Relaxed structures from a DFT study of these cases:
- MoF6 adsorbed on GaN(0001), with OH on three in four of the top Ga atoms and H2O on the rest
- the reaction O-H* + MoF6 → O-MoF5* + HF on GaN(0001), with OH on three in four of the top Ga atoms and H2O on the rest
- the reaction MoF6 → MoF5* + F* on GaN(0001), with OH on three in four of the top Ga atoms and H2O on the rest

They can include metastable forms and reference structures, such as a clean host or a free molecule. Learned potentials proposed many of the starting structures, and made any amorphous part.

A slab (F6Ga48H24MoN48O12), relaxed in r2SCAN+rVV10 with the first 57 atoms held:
139
Lattice="11.0056 0 0 -5.5028 9.5311 0 0 0 30" pbc="T T F"
H 1.828 0.011 6
H -0.904 1.588 6.001
H 1.827 3.166 6.001
H 7.331 3.188 6
H 4.599 4.765 6.001
H 7.33 6.343 6
H 1.828 6.365 6.001
H -0.904 7.942 6.001
H 1.828 9.52 6.001
N 7.339 0.003 7.021
N 4.586 1.588 6.954
N 10.085 1.588 7.021
N 1.836 3.18 7.021
N 7.339 3.174 7.02
N -0.917 4.766 6.954
N 4.582 4.765 7.021
N -3.667 6.357 7.02
N 1.836 6.351 7.021
N -0.921 7.942 7.021
N 4.586 7.942 6.954
N -3.667 9.528 7.02
Ga 3.708 0.068 7.604
Ga 0.917 1.588 7.64
Ga 6.341 1.589 7.604
Ga 3.708 3.109 7.604
Ga -1.795 3.245 7.604
Ga 0.839 4.766 7.604
Ga 6.42 4.765 7.64
Ga -1.795 6.286 7.604
Ga 3.708 6.422 7.604
Ga 0.917 7.942 7.64
Ga 6.342 7.943 7.604
Ga 3.708 9.463 7.604
N 3.668 0 9.56
N 9.171 0 9.56
N 0.917 1.588 9.56
N 6.42 1.588 9.56
N -1.834 3.177 9.56
N 3.668 3.177 9.56
N 0.917 4.766 9.56
N 6.42 4.766 9.56
N -1.834 6.354 9.56
N 3.668 6.354 9.56
N -4.586 7.943 9.56
N 0.917 7.943 9.56
Ga 1.834 0 10.198
Ga 7.337 0 10.198
Ga -0.917 1.588 10.198
Ga 4.586 1.588 10.198
Ga 1.834 3.177 10.198
Ga 7.337 3.177 10.198
Ga -0.917 4.766 10.198
Ga 4.586 4.766 10.198
Ga -3.668 6.354 10.198
Ga 1.834 6.354 10.198
Ga -0.917 7.943 10.198
Ga 4.586 7.943 10.198
N -0.914 1.602 12.132
N 4.59 1.589 12.141
N 1.827 3.182 12.145
N 7.339 3.167 12.139
N 4.586 4.775 12.133
N -3.66 6.348 12.136
N 4.582 7.95 12.13
N -3.663 9.529 12.126
N 1.829 9.513 12.143
N -0.919 4.779 12.165
N 1.821 6.346 12.153
N -0.908 7.939 12.151
Ga 9.172 0.015 12.77
Ga 0.92 1.577 12.774
Ga 6.426 1.571 12.786
Ga -1.831 3.186 12.798
Ga 3.67 3.18 12.759
Ga 0.908 4.763 12.829
Ga 6.423 4.761 12.761
Ga -1.836 6.371 12.831
Ga 3.658 6.368 12.774
Ga -4.584 7.94 12.758
Ga 0.916 7.93 12.837
Ga -1.831 9.526 12.79
N 3.675 0.007 14.717
N 9.189 0.03 14.697
N 0.931 1.565 14.699
N 6.437 1.56 14.741
N -1.841 3.196 14.748
N 3.675 3.195 14.703
N 6.415 4.744 14.694
N 3.668 6.381 14.711
N 6.418 7.938 14.683
N 0.907 4.737 14.816
N -1.862 6.397 14.798
N 0.933 7.917 14.79
Ga 4.588 1.589 15.318
Ga 1.846 3.132 15.307
Ga 7.33 3.169 15.308
Ga 4.585 4.783 15.276
Ga 4.599 7.969 15.273
Ga -0.893 1.608 15.372
Ga 7.294 6.352 15.361
Ga -3.655 9.51 15.358
Ga 1.874 9.505 15.394
Ga -0.939 4.815 15.454
Ga 1.84 6.338 15.473
Ga -0.889 7.972 15.497
F -0.214 6.243 16.927
O 6.805 6.08 17.11
O -0.515 1.686 17.154
O 4.591 1.856 17.177
O 2.161 2.774 17.176
O 6.957 3.022 17.221
O -1.639 4.376 17.224
O 4.562 4.931 17.178
O 2.445 6.208 17.216
O 4.674 8.232 17.197
O -0.852 8.763 17.184
O -3.807 9.336 17.181
O 2.333 9.466 17.181
H 3.076 2.368 17.356
H 6.034 2.646 17.403
H 3.688 5.489 17.365
H 5.394 5.477 17.379
H 5.5 8.732 17.435
H 3.845 8.756 17.424
H 4.649 0.926 17.506
H 1.433 2.242 17.563
H -2.968 9.031 17.557
H 9.721 1.858 17.706
H 1.624 9.143 17.748
H 7.161 3.784 17.798
H 1.762 5.934 17.841
H -3.716 6.559 17.793
H -0.693 8.113 17.878
F 0.537 4.351 18.366
F -2.115 6.794 18.554
Mo -1.124 5.176 18.722
F 8.12 4.68 19.286
F 0.048 6.475 19.436
F -0.858 4.221 20.275

A slab (F6Ga48H24MoN48O12), relaxed in r2SCAN+rVV10 with the first 57 atoms held:
139
Lattice="11.0056 0 0 -5.5028 9.5311 0 0 0 30" pbc="T T F"
H 1.828 0.011 6
H -0.904 1.588 6.001
H 1.827 3.166 6.001
H 7.331 3.188 6
H 4.599 4.765 6.001
H 7.33 6.343 6
H 1.828 6.365 6.001
H -0.904 7.942 6.001
H 1.828 9.52 6.001
N 7.339 0.003 7.021
N 4.586 1.588 6.954
N 10.085 1.588 7.021
N 1.836 3.18 7.021
N 7.339 3.174 7.02
N -0.917 4.766 6.954
N 4.582 4.765 7.021
N -3.667 6.357 7.02
N 1.836 6.351 7.021
N -0.921 7.942 7.021
N 4.586 7.942 6.954
N -3.667 9.528 7.02
Ga 3.708 0.068 7.604
Ga 0.917 1.588 7.64
Ga 6.341 1.589 7.604
Ga 3.708 3.109 7.604
Ga -1.795 3.245 7.604
Ga 0.839 4.766 7.604
Ga 6.42 4.765 7.64
Ga -1.795 6.286 7.604
Ga 3.708 6.422 7.604
Ga 0.917 7.942 7.64
Ga 6.342 7.943 7.604
Ga 3.708 9.463 7.604
N 3.668 0 9.56
N 9.171 0 9.56
N 0.917 1.588 9.56
N 6.42 1.588 9.56
N -1.834 3.177 9.56
N 3.668 3.177 9.56
N 0.917 4.766 9.56
N 6.42 4.766 9.56
N -1.834 6.354 9.56
N 3.668 6.354 9.56
N -4.586 7.943 9.56
N 0.917 7.943 9.56
Ga 1.834 0 10.198
Ga 7.337 0 10.198
Ga -0.917 1.588 10.198
Ga 4.586 1.588 10.198
Ga 1.834 3.177 10.198
Ga 7.337 3.177 10.198
Ga -0.917 4.766 10.198
Ga 4.586 4.766 10.198
Ga -3.668 6.354 10.198
Ga 1.834 6.354 10.198
Ga -0.917 7.943 10.198
Ga 4.586 7.943 10.198
N 4.579 1.585 12.13
N 10.08 1.599 12.133
N 1.82 3.175 12.129
N 7.341 3.181 12.142
N -0.922 4.777 12.149
N 4.595 4.767 12.144
N 1.849 6.354 12.135
N -0.918 7.936 12.145
N 4.602 7.946 12.148
N -3.667 9.526 12.143
N 1.826 9.526 12.131
N 7.334 6.347 12.165
Ga 9.168 0.004 12.759
Ga 0.906 1.581 12.771
Ga 6.411 1.593 12.769
Ga -1.832 3.19 12.809
Ga 3.659 3.173 12.752
Ga 0.914 4.775 12.779
Ga 6.425 4.752 12.817
Ga -1.838 6.357 12.828
Ga 3.682 6.36 12.787
Ga -4.572 7.942 12.823
Ga 0.919 7.93 12.778
Ga -1.83 9.528 12.794
N 9.158 0.005 14.688
N 0.893 1.583 14.699
N 6.4 1.583 14.697
N 3.642 3.174 14.679
N 0.926 4.783 14.712
N 3.705 6.366 14.746
N 0.935 7.916 14.712
N -1.826 9.528 14.736
N -1.832 3.202 14.759
N 6.407 4.716 14.78
N -1.848 6.368 14.789
N -4.564 7.948 14.797
Ga 1.812 3.174 15.27
Ga 4.566 4.747 15.317
Ga 1.821 9.523 15.267
Ga 1.847 0.031 15.392
Ga 4.574 1.595 15.362
Ga 10.076 1.597 15.357
Ga 7.347 3.134 15.418
Ga -0.908 4.786 15.438
Ga 1.857 6.348 15.38
Ga -0.895 7.947 15.384
Ga 4.593 7.965 15.353
Ga 7.307 6.298 15.468
F -2.899 5.337 17.02
F 6.122 6.452 17.044
O 7.073 0.031 17.179
O 1.904 0.508 17.168
O 9.959 1.351 17.19
O 4.462 1.898 17.182
O 7.44 2.576 17.181
O 1.589 3.107 17.181
O 4.23 4.481 17.195
O -0.326 4.646 17.19
O 2.255 6.312 17.19
O -0.458 8.065 17.17
O 4.321 8.385 17.206
H 7.01 1.014 17.402
H 1.482 2.149 17.434
H 4.174 3.481 17.384
H 0.724 3.682 17.369
H 0.7 9.048 17.374
H 4.269 9.422 17.358
H 3.713 1.373 17.511
H 9.192 1.867 17.503
H 3.423 4.995 17.465
H 3.596 7.887 17.625
H 1.44 6.256 17.707
H 7.064 3.186 17.834
H -1.209 7.961 17.774
H -3.596 9.287 17.778
H -0.985 4.825 17.88
F -2.936 7.654 18.131
O 6.498 4.514 18.888
Mo 7.2 6.036 18.89
F -2.005 5.493 19.211
F 5.731 7.091 19.308
F -3.587 6.307 20.704

A slab (F6Ga48H24MoN48O12), relaxed in r2SCAN+rVV10 with the first 57 atoms held:
139
Lattice="11.0056 0 0 -5.5028 9.5311 0 0 0 30" pbc="T T F"
H 1.828 0.011 6
H -0.904 1.588 6.001
H 1.827 3.166 6.001
H 7.331 3.188 6
H 4.599 4.765 6.001
H 7.33 6.343 6
H 1.828 6.365 6.001
H -0.904 7.942 6.001
H 1.828 9.52 6.001
N 7.339 0.003 7.021
N 4.586 1.588 6.954
N 10.085 1.588 7.021
N 1.836 3.18 7.021
N 7.339 3.174 7.02
N -0.917 4.766 6.954
N 4.582 4.765 7.021
N -3.667 6.357 7.02
N 1.836 6.351 7.021
N -0.921 7.942 7.021
N 4.586 7.942 6.954
N -3.667 9.528 7.02
Ga 3.708 0.068 7.604
Ga 0.917 1.588 7.64
Ga 6.341 1.589 7.604
Ga 3.708 3.109 7.604
Ga -1.795 3.245 7.604
Ga 0.839 4.766 7.604
Ga 6.42 4.765 7.64
Ga -1.795 6.286 7.604
Ga 3.708 6.422 7.604
Ga 0.917 7.942 7.64
Ga 6.342 7.943 7.604
Ga 3.708 9.463 7.604
N 3.668 0 9.56
N 9.171 0 9.56
N 0.917 1.588 9.56
N 6.42 1.588 9.56
N -1.834 3.177 9.56
N 3.668 3.177 9.56
N 0.917 4.766 9.56
N 6.42 4.766 9.56
N -1.834 6.354 9.56
N 3.668 6.354 9.56
N -4.586 7.943 9.56
N 0.917 7.943 9.56
Ga 1.834 0 10.198
Ga 7.337 0 10.198
Ga -0.917 1.588 10.198
Ga 4.586 1.588 10.198
Ga 1.834 3.177 10.198
Ga 7.337 3.177 10.198
Ga -0.917 4.766 10.198
Ga 4.586 4.766 10.198
Ga -3.668 6.354 10.198
Ga 1.834 6.354 10.198
Ga -0.917 7.943 10.198
Ga 4.586 7.943 10.198
N -0.914 1.594 12.123
N 1.834 3.181 12.136
N 7.328 3.157 12.142
N -0.92 4.772 12.144
N 4.59 4.764 12.131
N 7.342 6.341 12.128
N 1.824 6.364 12.148
N 4.586 7.952 12.125
N -3.655 9.529 12.135
N 4.587 1.586 12.164
N -0.907 7.95 12.166
N 1.818 9.529 12.156
Ga 3.671 0.004 12.828
Ga 9.165 0.012 12.77
Ga 0.918 1.582 12.766
Ga 6.413 1.58 12.846
Ga 3.669 3.179 12.787
Ga 9.166 3.174 12.771
Ga 0.915 4.768 12.782
Ga 6.427 4.753 12.776
Ga -1.838 6.362 12.792
Ga 3.672 6.361 12.751
Ga -4.58 7.934 12.755
Ga 0.924 7.947 12.845
N 9.174 0.019 14.687
N 0.927 1.581 14.682
N 3.656 3.203 14.733
N 9.167 3.181 14.702
N 6.429 4.743 14.703
N 0.907 4.768 14.743
N -1.843 6.367 14.744
N 3.686 6.367 14.678
N 6.427 7.921 14.675
N 3.663 0.004 14.804
N 6.405 1.578 14.828
N 0.936 7.938 14.832
Ga 1.816 3.166 15.313
Ga -0.931 4.766 15.294
Ga 4.605 4.778 15.29
Ga 4.597 7.96 15.256
Ga -0.903 1.591 15.351
Ga 7.35 3.175 15.384
Ga 1.878 6.336 15.385
Ga 7.315 6.353 15.377
Ga -0.913 7.96 15.416
Ga -3.7 9.517 15.361
Ga 7.371 0.012 15.496
Ga 4.562 1.609 15.474
O -0.615 1.803 17.136
O 2.299 5.957 17.123
O -4.12 9.37 17.133
F 0.05 9.356 17.139
O 8.124 0.152 17.192
O 4.174 2.095 17.21
O 1.785 2.922 17.209
O 7.622 3.435 17.204
O -1.041 4.574 17.205
O 4.666 5.087 17.179
O 6.986 6.267 17.188
O -1.203 7.396 17.246
O 4.703 8.153 17.157
H 5.612 8.655 17.318
H 2.701 2.505 17.421
H 3.773 5.535 17.385
H 5.461 5.69 17.354
H 3.923 8.758 17.377
H 1.008 2.348 17.454
H -1.824 4.015 17.469
H 7.366 5.436 17.516
H 9.621 1.511 17.639
H -3.398 9.156 17.743
H 7.052 2.925 17.789
H 1.853 6.416 17.845
H 4.416 1.416 17.85
H -0.781 5.217 17.91
H 1.971 9.52 17.884
F -2.03 9.315 18.614
F 1.292 7.81 18.678
Mo -0.578 8.075 18.764
F -0.304 6.169 19.122
F 5.621 0.077 19.612
F -1.501 7.753 20.314

A slab (F6Ga48H24MoN48O12), relaxed in r2SCAN+rVV10 with the first 57 atoms held:
139
Lattice="11.0056 0 0 -5.5028 9.5311 0 0 0 30" pbc="T T F"
H 1.828 0.011 6
H -0.904 1.588 6.001
H 1.827 3.166 6.001
H 7.331 3.188 6
H 4.599 4.765 6.001
H 7.33 6.343 6
H 1.828 6.365 6.001
H -0.904 7.942 6.001
H 1.828 9.52 6.001
N 7.339 0.003 7.021
N 4.586 1.588 6.954
N 10.085 1.588 7.021
N 1.836 3.18 7.021
N 7.339 3.174 7.02
N -0.917 4.766 6.954
N 4.582 4.765 7.021
N -3.667 6.357 7.02
N 1.836 6.351 7.021
N -0.921 7.942 7.021
N 4.586 7.942 6.954
N -3.667 9.528 7.02
Ga 3.708 0.068 7.604
Ga 0.917 1.588 7.64
Ga 6.341 1.589 7.604
Ga 3.708 3.109 7.604
Ga -1.795 3.245 7.604
Ga 0.839 4.766 7.604
Ga 6.42 4.765 7.64
Ga -1.795 6.286 7.604
Ga 3.708 6.422 7.604
Ga 0.917 7.942 7.64
Ga 6.342 7.943 7.604
Ga 3.708 9.463 7.604
N 3.668 0 9.56
N 9.171 0 9.56
N 0.917 1.588 9.56
N 6.42 1.588 9.56
N -1.834 3.177 9.56
N 3.668 3.177 9.56
N 0.917 4.766 9.56
N 6.42 4.766 9.56
N -1.834 6.354 9.56
N 3.668 6.354 9.56
N -4.586 7.943 9.56
N 0.917 7.943 9.56
Ga 1.834 0 10.198
Ga 7.337 0 10.198
Ga -0.917 1.588 10.198
Ga 4.586 1.588 10.198
Ga 1.834 3.177 10.198
Ga 7.337 3.177 10.198
Ga -0.917 4.766 10.198
Ga 4.586 4.766 10.198
Ga -3.668 6.354 10.198
Ga 1.834 6.354 10.198
Ga -0.917 7.943 10.198
Ga 4.586 7.943 10.198
N -0.911 1.591 12.125
N 1.83 3.182 12.139
N 7.33 3.158 12.143
N -0.924 4.773 12.146
N 4.595 4.765 12.129
N -3.663 6.344 12.132
N 1.824 6.36 12.149
N 4.583 7.952 12.124
N -3.654 9.529 12.134
N 4.585 1.586 12.157
N -0.905 7.952 12.161
N 1.819 9.525 12.155
Ga 3.674 0.004 12.826
Ga 9.164 0.012 12.773
Ga 0.921 1.579 12.77
Ga 6.411 1.577 12.835
Ga 3.67 3.181 12.778
Ga 9.169 3.171 12.77
Ga 0.909 4.77 12.788
Ga 6.43 4.755 12.779
Ga -1.834 6.371 12.796
Ga 3.672 6.358 12.751
Ga -4.584 7.938 12.75
Ga 0.921 7.942 12.849
N 9.175 0.021 14.695
N 0.934 1.576 14.695
N 3.659 3.208 14.714
N 9.171 3.164 14.702
N 6.437 4.745 14.715
N -1.836 6.383 14.746
N 3.69 6.362 14.675
N 6.417 7.929 14.671
N 3.666 0.008 14.794
N 6.406 1.572 14.806
N 0.893 4.769 14.756
N 0.937 7.927 14.832
Ga 1.825 3.174 15.294
Ga -0.952 4.76 15.301
Ga 4.605 4.774 15.298
Ga 4.591 7.956 15.257
Ga -0.896 1.586 15.358
Ga 7.348 3.162 15.367
Ga 1.885 6.331 15.398
Ga 7.322 6.357 15.355
Ga -3.69 9.507 15.352
Ga 7.364 0.005 15.477
Ga 4.572 1.608 15.473
Ga -0.899 7.973 15.459
F -0.164 9.429 17.015
O -0.536 1.778 17.146
O 2.389 5.971 17.116
O -3.981 9.118 17.126
O 8.048 0.041 17.195
O 4.231 2.27 17.166
O 1.809 2.968 17.195
O 7.686 3.245 17.191
O -1.282 4.695 17.209
O 4.756 5.105 17.178
O 7.043 6.211 17.174
O 4.631 8.17 17.167
H -2.149 4.114 17.34
H 5.589 5.673 17.346
O -1.251 7.385 17.305
H 2.744 2.597 17.419
H 3.881 5.567 17.407
H 5.489 8.664 17.368
H 3.803 8.761 17.363
H 1.011 2.426 17.458
H -1.498 5.602 17.509
H -3.784 7.052 17.621
H 9.667 1.806 17.68
H 6.935 3.506 17.737
H 2.032 0.046 17.805
H 1.841 6.347 17.816
H 4.56 1.7 17.869
H 1.884 9.479 17.891
F 0.926 7.622 18.434
F 3.507 0.27 18.75
Mo -0.825 8.309 18.789
F 5.759 0.187 19.431
F -2.465 7.608 19.399
F -0.389 7.47 20.369

A slab (F6Ga48H24MoN48O12), relaxed in r2SCAN+rVV10 with the first 57 atoms held:
139
Lattice="11.0056 0 0 -5.5028 9.5311 0 0 0 30" pbc="T T F"
H 1.828 0.011 6
H -0.904 1.588 6.001
H 1.827 3.166 6.001
H 7.331 3.188 6
H 4.599 4.765 6.001
H 7.33 6.343 6
H 1.828 6.365 6.001
H -0.904 7.942 6.001
H 1.828 9.52 6.001
N 7.339 0.003 7.021
N 4.586 1.588 6.954
N 10.085 1.588 7.021
N 1.836 3.18 7.021
N 7.339 3.174 7.02
N -0.917 4.766 6.954
N 4.582 4.765 7.021
N -3.667 6.357 7.02
N 1.836 6.351 7.021
N -0.921 7.942 7.021
N 4.586 7.942 6.954
N -3.667 9.528 7.02
Ga 3.708 0.068 7.604
Ga 0.917 1.588 7.64
Ga 6.341 1.589 7.604
Ga 3.708 3.109 7.604
Ga -1.795 3.245 7.604
Ga 0.839 4.766 7.604
Ga 6.42 4.765 7.64
Ga -1.795 6.286 7.604
Ga 3.708 6.422 7.604
Ga 0.917 7.942 7.64
Ga 6.342 7.943 7.604
Ga 3.708 9.463 7.604
N 3.668 0 9.56
N 9.171 0 9.56
N 0.917 1.588 9.56
N 6.42 1.588 9.56
N -1.834 3.177 9.56
N 3.668 3.177 9.56
N 0.917 4.766 9.56
N 6.42 4.766 9.56
N -1.834 6.354 9.56
N 3.668 6.354 9.56
N -4.586 7.943 9.56
N 0.917 7.943 9.56
Ga 1.834 0 10.198
Ga 7.337 0 10.198
Ga -0.917 1.588 10.198
Ga 4.586 1.588 10.198
Ga 1.834 3.177 10.198
Ga 7.337 3.177 10.198
Ga -0.917 4.766 10.198
Ga 4.586 4.766 10.198
Ga -3.668 6.354 10.198
Ga 1.834 6.354 10.198
Ga -0.917 7.943 10.198
Ga 4.586 7.943 10.198
N 7.33 0.004 12.143
N -0.915 1.602 12.138
N 4.59 1.594 12.147
N 1.842 3.172 12.139
N -0.922 4.764 12.141
N 4.595 4.771 12.15
N 1.839 6.348 12.134
N 7.333 6.346 12.142
N -0.912 7.937 12.127
N 4.575 7.951 12.139
N -3.667 9.527 12.131
N 7.33 3.17 12.162
Ga 9.167 0.019 12.782
Ga 0.918 1.583 12.77
Ga 6.412 1.579 12.827
Ga -1.838 3.183 12.812
Ga 3.678 3.182 12.794
Ga 0.913 4.762 12.772
Ga 6.425 4.761 12.815
Ga -1.833 6.356 12.788
Ga 3.668 6.36 12.792
Ga 0.919 7.934 12.779
Ga 6.411 7.939 12.762
Ga -1.823 9.525 12.769
N 9.172 0.039 14.717
N 0.934 1.574 14.707
N 3.681 3.195 14.749
N 0.915 4.75 14.709
N -1.839 6.356 14.724
N 3.675 6.372 14.744
N 0.918 7.916 14.698
N 6.4 7.945 14.704
N -1.824 9.515 14.694
N 6.391 1.551 14.807
N 9.161 3.186 14.765
N 6.43 4.761 14.774
Ga 1.833 3.178 15.296
Ga 4.579 7.972 15.319
Ga -3.652 9.511 15.275
Ga -0.902 1.605 15.399
Ga 4.545 1.572 15.411
Ga 7.311 3.13 15.442
Ga -0.915 4.777 15.384
Ga 4.596 4.779 15.398
Ga 1.821 6.347 15.358
Ga -3.665 6.367 15.354
Ga -0.907 7.935 15.383
Ga 1.84 9.483 15.377
F 6.103 3.435 17.033
F 8.125 2.435 17.103
O -3.803 6.754 17.145
O -0.387 1.468 17.183
O 3.945 1.497 17.169
O 1.811 2.9 17.208
O -0.608 4.971 17.178
O 4.155 5.089 17.216
O 1.942 6.105 17.192
O -0.764 8.085 17.193
O 4.433 8.239 17.223
O 2.145 9.104 17.153
O -3.525 9.208 17.176
H -3.565 8.165 17.33
H 3.403 8.545 17.341
H 2.86 0.025 17.45
H 0.989 2.339 17.4
H 2.657 2.366 17.404
H 3.176 5.494 17.381
H 1.166 5.599 17.5
H 4.935 9.046 17.47
H -0.725 7.197 17.576
H 1.372 8.727 17.598
H 4.666 1.464 17.822
H 9.91 1.719 17.794
H -1.333 4.727 17.768
H -3.507 6.093 17.787
H 4.554 4.593 17.956
F 6.17 1.412 18.587
O 7.908 4.519 18.59
Mo 7.124 3.049 18.915
F 5.398 3.805 19.261
F 8.629 2.021 19.367
F 7.063 3.089 20.749

A slab (F6Ga48H24MoN48O12), relaxed in r2SCAN+rVV10 with the first 57 atoms held:
139
Lattice="11.0056 0 0 -5.5028 9.5311 0 0 0 30" pbc="T T F"
H 1.828 0.011 6
H -0.904 1.588 6.001
H 1.827 3.166 6.001
H 7.331 3.188 6
H 4.599 4.765 6.001
H 7.33 6.343 6
H 1.828 6.365 6.001
H -0.904 7.942 6.001
H 1.828 9.52 6.001
N 7.339 0.003 7.021
N 4.586 1.588 6.954
N 10.085 1.588 7.021
N 1.836 3.18 7.021
N 7.339 3.174 7.02
N -0.917 4.766 6.954
N 4.582 4.765 7.021
N -3.667 6.357 7.02
N 1.836 6.351 7.021
N -0.921 7.942 7.021
N 4.586 7.942 6.954
N -3.667 9.528 7.02
Ga 3.708 0.068 7.604
Ga 0.917 1.588 7.64
Ga 6.341 1.589 7.604
Ga 3.708 3.109 7.604
Ga -1.795 3.245 7.604
Ga 0.839 4.766 7.604
Ga 6.42 4.765 7.64
Ga -1.795 6.286 7.604
Ga 3.708 6.422 7.604
Ga 0.917 7.942 7.64
Ga 6.342 7.943 7.604
Ga 3.708 9.463 7.604
N 3.668 0 9.56
N 9.171 0 9.56
N 0.917 1.588 9.56
N 6.42 1.588 9.56
N -1.834 3.177 9.56
N 3.668 3.177 9.56
N 0.917 4.766 9.56
N 6.42 4.766 9.56
N -1.834 6.354 9.56
N 3.668 6.354 9.56
N -4.586 7.943 9.56
N 0.917 7.943 9.56
Ga 1.834 0 10.198
Ga 7.337 0 10.198
Ga -0.917 1.588 10.198
Ga 4.586 1.588 10.198
Ga 1.834 3.177 10.198
Ga 7.337 3.177 10.198
Ga -0.917 4.766 10.198
Ga 4.586 4.766 10.198
Ga -3.668 6.354 10.198
Ga 1.834 6.354 10.198
Ga -0.917 7.943 10.198
Ga 4.586 7.943 10.198
N 7.33 0.004 12.143
N -0.915 1.602 12.138
N 4.59 1.594 12.147
N 1.842 3.172 12.139
N -0.923 4.764 12.141
N 4.595 4.771 12.15
N 1.839 6.348 12.134
N 7.333 6.346 12.142
N -0.912 7.937 12.127
N 4.575 7.951 12.139
N -3.667 9.527 12.131
N 7.33 3.17 12.162
Ga 9.167 0.019 12.782
Ga 0.918 1.583 12.77
Ga 6.412 1.579 12.827
Ga -1.838 3.183 12.812
Ga 3.678 3.182 12.794
Ga 0.913 4.762 12.773
Ga 6.425 4.761 12.815
Ga -1.833 6.356 12.788
Ga 3.668 6.36 12.792
Ga 0.919 7.934 12.779
Ga 6.411 7.939 12.762
Ga -1.823 9.525 12.769
N 9.172 0.039 14.716
N 0.934 1.574 14.707
N 3.681 3.195 14.749
N 0.914 4.75 14.709
N -1.839 6.356 14.724
N 3.675 6.372 14.744
N 0.918 7.916 14.698
N 6.4 7.945 14.704
N -1.824 9.515 14.695
N 6.391 1.551 14.807
N 9.161 3.186 14.765
N 6.43 4.761 14.774
Ga 1.833 3.178 15.296
Ga 4.579 7.972 15.32
Ga -3.652 9.511 15.275
Ga -0.902 1.605 15.399
Ga 4.545 1.572 15.411
Ga 7.311 3.131 15.442
Ga -0.915 4.777 15.384
Ga 4.596 4.779 15.398
Ga 1.821 6.347 15.358
Ga -3.665 6.367 15.355
Ga -0.907 7.935 15.383
Ga 1.84 9.484 15.376
F 6.102 3.436 17.033
F 8.125 2.439 17.104
O -3.803 6.753 17.146
O -0.388 1.468 17.183
O 3.945 1.497 17.169
O 1.811 2.9 17.208
O -0.609 4.972 17.179
O 4.154 5.089 17.216
O 1.942 6.106 17.193
O -0.765 8.085 17.194
O 4.432 8.238 17.223
O 2.146 9.105 17.152
O -3.525 9.207 17.177
H -3.565 8.164 17.33
H 3.4 8.547 17.34
H 0.989 2.339 17.4
H 2.656 2.365 17.405
H 3.176 5.493 17.381
H 2.861 0.021 17.451
H 1.165 5.6 17.5
H 4.934 9.045 17.471
H -0.724 7.198 17.577
H 1.373 8.73 17.6
H 4.667 1.465 17.822
H 9.91 1.719 17.794
H -1.333 4.725 17.768
H -3.507 6.091 17.787
H 4.552 4.592 17.956
F 6.171 1.411 18.585
O 7.906 4.521 18.594
Mo 7.123 3.049 18.915
F 5.397 3.803 19.261
F 8.63 2.023 19.368
F 7.063 3.088 20.75
